rhombohedral Bi [R-3m, no. 166], (10-10) biaxial strain, ε_∥ = +2%, ε_⊥ = 0
functional: HSE06 hybrid DFT
mean density of states in a window of roughly ±0.2 eV centred on E_F: 0.052 states/eV per atom